Within r2SCAN+rVV10, the etch step CHF3(g) → CHF2 (on 1 O) + F (on 1 Ge) (CHF3 breaking its C-F bond) on clean (110) face of GeO2 in the tetragonal rutile structure (simulation box with 1.07 nm² in-plane area) (remark: sensitive to the slab's thickness; charges from the smooth valence density) is found to have a total Bader charge Q of the gas-derived atoms in the TS structure of 0.04 e and a q_Bader summed over the atoms from the gas (adsorbed product state) of -0.12 e.

The etch step (*O)3SiF + H2O(g) → (*O)2SiF(OH) + *OH (H2O breaking the Si-O back bond; once the site has reacted with 1 HF) on bare α-quartz SiO2(0001), closed by siloxane bridges (1.44 nm² cell) was studied in r2SCAN+rVV10 (remark: charges from the smooth valence density), where its total Bader charge Q of the gas-derived atoms in the TS structure equals -0.05 e and its q_Bader summed over the atoms from the gas (adsorbed product state) equals -0.13 e.